DFT results

monoclinic BiKClF$_6$ in Cm / DFT (r2SCAN) / ΔE$_f$ -2.1 eV per atom
AlLiSe2 in Pna21 / DFT (PBE) / ΔE$_f$ -1.1 eV per atom